ωB97X-V gives the transition state of the gas-phase ligand exchange W((CH3)3CN)2(N(CH3)2)2 + AlH3 → WH((CH3)3CN)2(N(CH3)2) + AlH2(N(CH3)2) (step 2 of 2 on the singlet surface) a r_Al–N (bond formed during the reaction) of 1.91 Å and a MBO(Al–N) for the bond formed during the reaction of 0.74.